Computed values

At the r2SCAN meta-GGA level, a neutral Vac_{Ge} center in cubic SrGeO3 (strontium germanate) in Pm-3m (remark: unsure) shows a change of the net moment by a vacancy of 0.00 μB.

According to r2SCAN meta-GGA, a neutral Vac_{Ni} center in cubic BiNiPr in F-43m (remark: 4f moments left out) has a change of the net moment by a vacancy of 0.00 μB.

At the r2SCAN meta-GGA level, a neutral Vac_{Bi} center in monoclinic AgBi2O4Rb in C2/m shows a change of the net moment by a vacancy of 1 μB.

At the r2SCAN meta-GGA level, a neutral Vac_{S} center in cubic BiPtS in P213 shows a change of the net moment by a vacancy of 0.00 μB.

At the r2SCAN meta-GGA level, a neutral Vac_{Se} center in orthorhombic GaPr2Se in Cmcm (remark: 4f moments left out) shows a change of the net moment by a vacancy of 0.00 μB.

At the r2SCAN meta-GGA level, a neutral Vac_{O} center in triclinic Li3MnNb4O12 in P1 shows a change of the net moment by a vacancy of -0.57 μB.

According to r2SCAN meta-GGA, a neutral Vac_{Zn} center in rhombohedral In2O6SnZn in R3 has a change of the net moment by a vacancy of 2 μB.

According to r2SCAN+rVV10, a neutral Vac_{S} center in tetragonal AgInS4Zn2 in I-42m has a change of the net moment by a vacancy of 0.00 μB.

According to r2SCAN+rVV10, a neutral Vac_{Ga} center in tetragonal AuGaPd2 in P4/mmm has a change of the net moment by a vacancy of 0.00 μB.

At the r2SCAN meta-GGA level, a neutral Pd vacancy in La3Pd3Cu2 in Cmcm shows a change of the net moment by a vacancy of 0.00 μB.

At the r2SCAN meta-GGA level, a neutral Se vacancy in BiSc4Se3 in Pmmm shows a change of the net moment by a vacancy of 0.00 μB.

At the r2SCAN meta-GGA level, a neutral Vac_{O} center in tetragonal GeMgO6Te in P42nm shows a change of the net moment by a vacancy of 0.00 μB.

At the r2SCAN meta-GGA level, a neutral O vacancy in Sr6CaHf(BO3)6 in R-3 shows a change of the net moment by a vacancy of 0.00 μB.

At the r2SCAN+rVV10 level, a neutral Vac_{Te} center in hexagonal InTe (indium monotelluride) in P63/mmc shows a change of the net moment by a vacancy of 0.00 μB.

At the r2SCAN meta-GGA level, a neutral Ni vacancy in NdNiAl4 in Cmcm (remark: 4f moments left out) shows a change of the net moment by a vacancy of 0.00 μB.

At the HSE06 hybrid DFT level, a neutral Vac_{Te} center in tetragonal BeCu2SnTe4 in I-4 shows a change of the net moment by a vacancy of 0.00 μB.